Computed values

According to HISS, Sb2Se2Te (space group C2/m) has a calculated band gap of 0.8 eV.